Simulation summary

Compound; Space group; System; Theory; Remark; Result
Ru(0001) surface, no adsorbates or surface termination groups; -; reaction SiCl4 → SiCl3* + Cl* (dissociative adsorption), 1.01 nm² cell; r2SCAN+rVV10; "this method missed its lab check on barriers; other bonds change too"; reverse reaction barrier 2.89 eV
MoO2Cl adsorbate on a Mo/Si-terminated (110) slab of tetragonal MoSi2; -; -; r2SCAN+rVV10//rev-vdW-DF2; the same calculation in rev-vdW-DF2 missed its lab check; "adsorption energy (negative values indicate binding) -4.57 eV; formation energy referenced to solid Mo and gas-phase HCl, H2O and H2 -2.63 eV"
AlIr; Pm-3m, cubic; randomly distributed substitutional Ir on Al sites, 11.8 per 100 lattice sites, or 24% of the Al sites; DFT-PBEsol; a cell changed shape, which a film might not allow; "density 15.6 g/cm3; volume change relative to the perfect crystal with the same number of lattice sites (uncertainty at least 0.5 percentage points) 2.9 %"
free-standing (110) slab of monoclinic (P21/c) HfO2 with 7 cation layers; -; bare; r2SCAN+rVV10; not checked against measurements; "avg. cation Bader charge, cation layer no. 1 from higher-vacuum-level surface 2.57 e; avg. cation Bader charge, cation layer no. 2 from higher-vacuum-level surface 2.64 e; avg. cation Bader charge, cation layer no. 3 from higher-vacuum-level surface 2.66 e; avg. cation Bader charge, cation layer no. 4 from higher-vacuum-level surface 2.65 e; avg. cation Bader charge, cation layer no. 5 from higher-vacuum-level surface 2.65 e; avg. cation Bader charge, cation layer no. 6 from higher-vacuum-level surface 2.64 e"
alpha-aluminum oxide; R-3c, rhombohedral; point defect C_O, charge +2; DFT (r2SCAN); such values missed their lab check; O 1s binding energy shift relative to defect-free bulk in the initial-state approximation (single atom 4.6 Å from the defect centre) 1.04 eV
hafnium incorporated substitutionally at one site in the highest atomic plane of the stepped iridium (211) surface; -; -; rev-vdW-DF2; -; "Hf height above the topmost atoms of the clean surface 0.19 angstrom; Hf offset from the lattice site 0.24 angstrom; minimum Hf–Ir interatomic distance 2.68 angstrom; Hf Bader charge 1.54 e; largest atomic displacement in the host lattice 0.08 angstrom"
amorphous In-Ga oxide (In:Ga = 1:1); -; "In atom (bonded to 6 O; 3.05 Å from the defect) at interstitial H (charge -1; as a hydroxyl; nearest metals In at 2.4 Å, In at 2.5 Å, Ga at 2.8 Å, In at 2.9 Å and In at 3.0 Å)"; LAK on r2SCAN geometries; "such values missed their lab check, which had only other elements; a learned potential made the glass; it may ionize in a larger cell; metals trap two of the electrons, and in HSE06 such forms are almost never as stable as charge +1; includes a lasting rearrangement of the glass"; ¹¹⁵In NQCC (C_Q) -172 MHz
amorphous InGaZnO4 with a low mass density of 5.53 g cm⁻³; -; "Zn atom (bonded to 3 O; 3.79 Å from the defect) at interstitial H (charge -1; as H on metal; nearest metals Ga at 1.6 Å, Zn at 1.7 Å, Ga at 3.1 Å, Ga at 3.1 Å and Ga at 3.1 Å)"; HSE06 on r2SCAN geometries; "such values missed their lab check; a learned potential made the glass; usually not the lowest form at this charge"; nuclear quadrupole coupling constant C_Q of ⁶⁷Zn 50.8 MHz
gaseous LaCl3(OH2); -; name: aquatrichlorolanthanum; r2SCAN-D4//ωB97X-D3(BJ); not checked against measurements; "VIE 10.02 eV; ionization energy (adiabatic) 9.55 eV; EA_v 0.71 eV; electron affinity (adiabatic) 1.00 eV; vertical electron detachment energy of the anion 1.44 eV"
monoclinic (P21/c) Hf0.5Zr0.5O2 with Mn on 6.25% of the cation sites and compensating vacancies on 3.12% of the O sites; -; stress-free, one quasi-random Hf15Zr15Mn2O62 cell; hybrid DFT (HSE06); not checked against measurements; orientationally averaged ε_∞ 4.32
Ru on Si's site in a stack of amorphous SiO2 between Ru(0001) electrodes with 1.1 more O per nm²; -; 2.1 Å from the electrode's outer plane at interface 1, at a site bonded to 4 O, 10.5×10¹³ per cm²; DFT-PBEsol; "one site in one model; includes another atom's leaving its site; not checked against measurements"; formation energy at the electrode's Fermi level (against hcp Ru and Si) 4.52 eV
AlSc; Pm-3m, cubic; randomly distributed Sc vacancies, 6.1 per 100 lattice sites, or 12% of the Sc sites; LDA on PBEsol geometries; -; DOS at E_F 0.55 states/(eV atom)
amorphous 1:3:2 indium-gallium-zinc oxide; -; Ga atom (bonded to 4 O at 1.81 to 1.90 Å) (the lower in coupling of 2 such), defect-free, quenched sample 7; DFT (r2SCAN); "such values missed their lab check; a learned potential made the glass"; "⁷¹Ga quadrupole coupling constant (C_Q) 10.5 MHz; EFG tensor asymmetry 0.88"
the reaction cyclo[CCCHCHCHCH]* → CCHCHCHCHC* on Si-terminated Mo3Si(110); -; -; rev-vdW-DF2; -; "breaking C–C bond length in the transition state 2.20 angstrom; absolute value of the transition-state imaginary frequency, frozen slab 286 1/cm; Bader charge on the adsorbate in the transition state (net) -1.74 e; ZPVE correction to the forward barrier height -0.11 eV"
an O vacancy near the interface of SiO2 on 4H-SiC(1-100); -; 4.6 Å into the amorphous SiO2 from interface 2, at a site bonded to 2 Si; hybrid DFT (HSE06); "one site in one model; this method missed its lab check"; "+1/0 trap level above the valence band edge of 4H-SiC 2.12 eV; +1/0 transition level below the CBM of 4H-SiC 1.01 eV; (+1/0) charge transition level above the VBM of amorphous SiO2 4.49 eV; energy from the +1/0 transition level up to the amorphous SiO2 CBM 2.98 eV"
Pt3Zr5; P63/mcm, hexagonal; r2SCAN structure; r2SCAN + Boltzmann transport with a constant mean free path; not checked against measurements; "transverse orbital magnetoresistance ratio averaged over three axes for field times mean free path of 100 T nm 4.7 %; transverse orbital magnetoresistance ratio averaged over three axes for field times mean free path of 1000 T nm 82 %; three-axis-averaged longitudinal orbital magnetoresistance at Bλ = 100 T·nm 2.2 %; three-axis-averaged longitudinal orbital magnetoresistance at Bλ = 1000 T·nm 23 %"
H2 adsorbed on Al-terminated θ-CuAl2(001) precovered with 2.7 (Cp) per nm²; -; 1.83 nm² cell; RPBE//rev-vdW-DF2; the same calculation in rev-vdW-DF2 missed its lab check on clean surfaces; adsorption energy (negative values indicate binding) 0.05 eV
F_O defect in a-In-Ga-Zn-O with a cation ratio of In:Ga:Zn = 2:1:2; -; Fermi level at the conduction band minimum, against ½F2 and ½O2; HSE06 (relaxed in HSE06); "a learned potential made the glass; not checked against measurements; some sites trap no further electrons"; site-to-site variation (standard deviation) of ΔH_f for the defect with charge +1 0.32 eV
isolated neutral Ca–In atom pair; -; lowest electronic state found, relative to the separate atoms; scalar-relativistic ωB97M-V; not checked against measurements; "pair potential V(r) at r = 1.2 Å 71.75 eV; pair potential V(r) at r = 1.3 Å 49.94 eV; pair potential V(r) at r = 1.4 Å 34.96 eV; pair potential V(r) at r = 1.5 Å 24.69 eV; pair potential V(r) at r = 1.6 Å 17.61 eV; pair potential V(r) at r = 1.8 Å 9.113 eV"
beta-silicon nitride; -; point defect H_i, charge -1, Cs symmetry, local vibrational mode: the highest of 3; PBEsol at r2SCAN's lattice; -; harmonic vibrational frequency 2008 1/cm
freestanding (001)-oriented ZrO2 thin film 8 cation layers thick, cut from the ferroelectric orthorhombic Pca2_1 phase; -; polar axis c, with 2 H2O taken up on each face and 1 × (H⁺ taken off on the positive face and H⁺ added on the negative face) per 27 Å² cell; HSE06 on r2SCAN+rVV10 geometries; "not checked against measurements; sensitive to the arrangement of H; the k-mesh can miss a band edge"; "ionisation potential at the positive polar surface 6.79 eV; ionization energy (IE) at the face with negative polarization charge 5.97 eV; P+ surface electron affinity 1.59 eV; EA of the negatively polarized surface 0.77 eV; theoretical band gap E_g (counting any surface states) 5.2 eV"
Pd_6 on single-layer MoS2; -; lowest form found, unreacted with the surface; DFT-PBEsol; the same calculation in r2SCAN+rVV10 missed its lab check; "energy gain per atom on clustering of isolated adatoms (positive if clustering is favorable) 0.26 eV; energy to remove one atom from the cluster as an isolated adatom 0.38 eV; E_f/atom, referenced to the bulk metal 1.40 eV; E_b/n relative to isolated gas-phase atoms (positive = bound) 3.04 eV; reaction energy for dissociation into adsorbed fragments of 4 and 2 atoms 0.58 eV; reaction energy for dissociation into adsorbed fragments of 3 and 3 atoms 0.58 eV"
amorphous ternary oxide containing gallium and zinc in a mole ratio of 5 to 1; -; "Ga atom (bonded to 4 O; 3.42 Å from the defect) at an O vacancy holding one H (charge -1; as H on metal; the missing O was bonded to 3 Ga; nearest metals Ga at 1.3 Å, Ga at 2.0 Å, Ga at 2.4 Å, Ga at 3.0 Å and Ga at 3.5 Å)"; HSE06 on r2SCAN geometries; "such values missed their lab check; a learned potential made the glass; metals trap two of the electrons, and in HSE06 such forms are almost never as stable as charge +1"; ⁷¹Ga quadrupole coupling constant (C_Q) 43.1 MHz
[Pt(C2H8N2)(H2O)2]²⁺(aq); -; "square planar, singlet, ligand bound by 2 amine N; ligand, in any protonation state: ethylenediamine"; B3LYP-D4/C-PCM with no outer waters; -; "length of the O–H bond to the most positive H atom 0.975 angstrom; zero-point energy correction 443.0 kJ/mol; coordination number of Pt 4"
cubic aluminum antimonide; -; point defect B_Sb, with the pure elements as reservoirs; r2SCAN+rVV10 with HSE06 band edges; not checked against measurements; "defect formation energy E^f for a mid-gap Fermi level 2.10 eV; thermodynamically stable charge state at E_F = E_VBM + E_g/2 -2 e"
Rh(cod)Cp adsorbed on Rh(111) precovered with 5.7 NH per nm²; -; 1.57 nm² cell, cod: 1,5-cyclooctadiene; RPBE//rev-vdW-DF2; the same calculation in rev-vdW-DF2 missed its lab check on clean surfaces; formation energy (against Rh(cod)Cp(g)) 0.27 eV
dried amorphous SiO2 surface with strained, exposed Si and a free OH density of 1.4 nm⁻²; -; O atom (bonded to Ru, and to Si of the surface) of intact adsorbed RuO4, coverage 0.69 per nm²; r2SCAN ΔSCF on r2SCAN+rVV10 geometries; "its lab check passed, but had no case like this; one small patch, and a learned potential made the glass; the surface is metastable, as it has a lower form"; initial-state O 1s chemical shift referenced to the substrate signal 2.07 eV
rhombohedral LAO; -; point defect H_O; hybrid DFT (HSE06); "a further charge may be stable; this method missed its lab check"; "maximum stable charge state, q_max 1 e; minimum stable charge q_min 0.00 e"
single W atom on freestanding monolayer 1H-MoS2 with a top-and-bottom S pair both substituted by O; -; -; r2SCAN+rVV10; "this method missed its lab check; a lower state that displaces an atom of the sheet isn't counted"; "E_ads at the most favorable site, referenced to the isolated atom, positive for binding 4.70 eV; lowest-energy-site energy with respect to bulk tungsten 3.66 eV; most favorable site energy, adatom on the perfect sheet as reference -2.77 eV"
titanium disilicide; Fddd, orthorhombic; freestanding 0.85-nm-thick (001)-oriented thin film, with a the shortest axis and c the longest, 4 atomic layers, 300 K, current along [100]; RPBE on rescaled r2SCAN geometries; not checked against measurements; "ballistic conductance normalised to width 7.37 G₀/nm; ballistic Landauer conductance per cross-sectional area G/A 0.663 ×10¹⁵ S/m²; ballistic G/A as a fraction of the bulk value 1.00; conductivity ratio σ/σ_bulk assuming equal, constant relaxation times 0.600"
organosilicate glass (SiCOH) with CH3/Si = 1 (Si22C22O33H66 model); -; reaction Si-O + HCl → Si-Cl + H-O of one molecule with one Si-O bond, at one 1.65 Å bond picked for a low product, with the attacked Si bonded to 3 O and 1 C, and the leaving O to 2 Si at an angle of 128° to the bond, at the transition state; r2SCAN+rVV10; the glass is a bond-switching model; "r(Si_attacked–O_leaving) 2.13 angstrom; Si(attacked)–Cl(molecule) distance 2.30 angstrom; distance between the attacking molecule's chlorine and the transferring hydrogen 2.03 angstrom; leaving O–transferred H separation 0.99 angstrom"
a free-standing (101) film of 6 cation layers cut from tetragonal (P42/nmc) Hf0.5Zr0.5O2; -; indexed on a 3.6 × 3.6 × 5.2 Å cell, Hf and Zr in alternate planes, 1×2 cell, bare; r2SCAN+rVV10; not checked against measurements; "E_surf (mean of both faces) 1.5 J m-2; energy measured from that of the bulk P21/c monoclinic structure 443.9 meV per cation; parent bulk phase energy with the monoclinic (P21/c) bulk set to zero 94.9 meV per cation; absolute vacuum-level difference between the two surfaces 0.04 eV"